{"compound": "CuFeHf₂", "space_group": "No. 123", "system": "(110) surface, t_film = 4.4 Å", "method": "HSE", "magnetic moment [μB per atom]": 0.1}
{"compound": "UPt2Sn", "space_group": "P63/mmc", "method": "r²SCAN", "magnetic moment [μB per atom]": 0.4}
{"compound": "CrMoC", "space_group": "No. 156", "system": "(112̄0) surface, t_film = 5.9 Å", "method": "GGA-PBEsol", "magnetic moment [μB per atom]": 0.2}
{"compound": "BiMoO₄", "space_group": "No. 30", "method": "DFT-LDA", "magnetic moment [μB per atom]": 0.1}
{"compound": "Np2Pt2In", "space_group": "P4/mbm", "system": "(100) surface, 3.8 Å film", "method": "GGA-PBEsol", "remark": "not the ground state", "magnetic moment [μB per atom]": 1.7}
{"compound": "Cu₄Ni₄Rh", "space_group": "No. 139", "system": "(001) surface, t_film = 7.0 Å", "method": "WC", "remark": "doubtful", "magnetic moment [μB per atom]": 0.2}
{"compound": "UNa₂O₃", "space_group": "No. 12", "system": "(010) surface, t_film = 5.1 Å", "method": "HSE", "magnetic moment [μB per atom]": 0.3}
{"compound": "RuSr₂LiO₆", "space_group": "No. 87", "system": "(100) surface, t_film = 5.4 Å", "method": "r²SCAN", "magnetic moment [μB per atom]": 0.1}